| Formula | Space group | System | Theory | Distance from the Sr atom to its nearest neighbour, O (charge 0) [Å] | Displacement of the Sr atom from the lattice site (charge 0) [Å] | Distance from the Sr atom to its nearest neighbour, O (charge -2) [Å] | Displacement of the Sr atom from the lattice site (charge -2) [Å] |
|---|---|---|---|---|---|---|---|
| hafnium zirconate (HfZrO₄) | P1̄ | Sr replacing Hf, ordered alloy | HSE06 | 2.28 | 0.18 | 2.27 | 0.10 |